{"formula": "Rb2Pt3US6", "sg": "Fmmm, No. 69", "xc": "r2SCAN", "average Bader volume per Rb atom [Å^3]": 28.4, "average Bader volume per Pt atom [Å^3]": 21.6, "average Bader volume per U atom [Å^3]": 18.8, "average Bader volume per S atom [Å^3]": 27.3}